Simulation summary

PBEsol run on Nb₂TiZrN₄ in P3m1, neutral Ti-on-Zr antisite (Ti_{Zr}), 32-atom cell finished: density of states within about 0.4 eV of the Fermi level = 0.348 states/eV per atom
PBEsol run on SnNiPd in P2₁/m finished: bulk modulus = 150 GPa
r2SCAN run on Si₂CN₄ in Pc, Li atom occupying a Si lattice site (Li_{Si}), 1 in 8 finished: net spin moment of the cell = 3 μB, largest spin moment on one atom = 0.528 μB
HSE06 run on Al₃InAs₃Sb (112̄0) surface in P3m1, 8.3 Å film finished: calculated smallest direct gap = 2.038 eV
SevenNet-l3i5 (machine-learned potential) run on Mn₂NbZr in Fm3̄m finished: formation energy = -0.05 eV/atom
rVV10 run on ZrFeBr₆ in C2/m, Te atom occupying a Br lattice site (Te_{Br}) (site 2 of 2), 1 in 24 finished: substitution energy = 2.21 eV
r2SCAN run on Au₄Ti₃ in I4/mmm finished: density of states within about 0.4 eV of the Fermi level = 0.550 states/eV per atom, spin polarisation near the Fermi level = 14.44 %, largest spin moment on one atom = 0.526 μB
PBEsol run on Ga₃Sr₂ in Fdd2 finished: volume = 25.4 Å³/atom
rVV10 run on In₂SSeTe in Cm, two-dimensional crystal, 2 layers finished: cleavage energy = 0.31 J/m2
PBEsol run on Zr₂Hf₂N₃ in R3m, neutral Hf vacancy (V_{Hf}) (3-fold site), 28-atom cell finished: density of states within about 0.4 eV of the Fermi level = 0.419 states/eV per atom
WC run on SnZrSe₄ in C2/m, two-dimensional crystal, 1 layer finished: density of states within about 0.2 eV of the Fermi level = 0.213 states/eV per atom
HSE06 run on LaBiAl2O6 in Imm2, P substituting for O (site 2 of 3), 4.17% P (remark: doubtful) finished: calculated gap between filled and empty levels = 0.900 eV
PBEsol run on SnCrO₂ in P6₃/mmc, neutral native Cr interstitial (Crᵢ), 32-atom cell, from the pure elements finished: formation energy = 3.24 eV
HSE06 run on MnFeTi3O8 in Cm (remark: not the ground state) finished: net magnetic moment = 0.69 μB/atom
revPBE0 run on Zn₂Hg₂S₃Se in Pm, neutral Zn vacancy (V_{Zn}) (next to 3 S and 1 Se), 32-atom cell finished: calculated widest gap near the Fermi level = 1.637 eV, calculated gap between filled and empty levels = 0.000 eV, net spin moment of the cell = 0.000 μB, largest spin moment on one atom = 0.004 μB
r²SCAN+D3(BJ)+SOC run on InGa3P3Sb in Pmm2, Ge substituting for Sb, 1 in 4 (remark: doubtful: it includes the strain energy of another functional's geometry) finished: substitution energy = 0.11 eV
PBEsol run on Sr4In2Ga in R-3m finished: density of states within about 0.2 eV of the Fermi level = 0.907 states/eV per atom, shear modulus (Hill average) = 14.20 GPa, Young's modulus (Hill average) = 35.84 GPa, elastic constant C11 = 46.37 GPa, elastic constant C12 = 19.32 GPa, elastic constant C13 = 12.22 GPa
HSE06 run on Sn₅In (010) surface in Cmmm, 14.4 Å film (remark: doubtful: it includes the strain energy of another functional's geometry) finished: surface energy = 0.39 J/m2
HISS run on Zn₆ScY in P4/mmm, Ag atom occupying a Zn lattice site (Ag_{Zn}) (next to 2 Sc, 2 Y and 10 Zn), 1 in 24 finished: density of states within about 0.4 eV of the Fermi level = 0.227 states/eV per atom
r²SCAN+rVV10 run on CdMg₂N₂ in I4/mmm finished: volume = 12.8 Å³/atom
HSE06 run on Al₂PAs in Pca2₁, S atom occupying an As lattice site (S_{As}), 1 in 8 finished: calculated gap between filled and empty levels = 0.553 eV, net spin moment of the cell = 1 μB, largest spin moment on one atom = 0.128 μB
HSE06 run on Hg₃Cs₂I₈ in P1, Sr atom occupying a Cs lattice site (Sr_{Cs}), 1 in 4 finished: calculated widest gap near the Fermi level = 2.042 eV, calculated gap between filled and empty levels = 0.000 eV
HSE06 run on HfSc₃Mg₂ in P4/mmm, neutral native Sc interstitial (Scᵢ), 24-atom cell, from the pure elements (remark: doubtful: it includes the strain energy of another functional's geometry) finished: formation energy = 3.35 eV
HSE06 run on TiTa₂SiC₄ in P3m1 (remark: doubtful: it includes the strain energy of another functional's geometry) finished: formation energy = -0.09 eV/atom
r2SCAN run on Sn₆SiO₈ in F4̄3m, Bi atom occupying a Sn lattice site (Bi_{Sn}), 16.7% Bi finished: net spin moment of the cell = 1 μB, largest spin moment on one atom = 0.142 μB
PET-OMAD-S+D3(BJ) (machine-learned potential) run on Ir₈Te₃S₉ in P1 finished: transverse speed of sound in a polycrystal = 2.674 km/s, elastic Debye temperature = 347.4 K
HSE06 run on Sc₈P₄SeS₃ in Fmm2 finished: volume = 18.4 Å³/atom
PBEsol run on BiInSe₂ (112̄0) surface in R3m, 8.4 Å film finished: electron affinity = 3.71 eV
PBEsol run on MnMoV₆ in Cmmm finished: volume = 12.8 Å³/atom
PBEsol run on W₂S₅O in C2/m finished: volume = 25.8 Å³/atom
PBEsol run on UCu2As2 in P-3m1, (11-20) surface, 4.0 Å film finished: density of states within about 0.2 eV of the Fermi level = 1.433 states/eV per atom, spin polarisation near the Fermi level = 91.39 %, largest spin moment on one atom = 1.968 μB
PBEsol run on Au₂Mo in Cmcm finished: calculated band gap = 0.00 eV